Calculated properties

- CsMg6Al5Te14 (space group P1): HSE06 hybrid DFT theoretical band gap 2.97 eV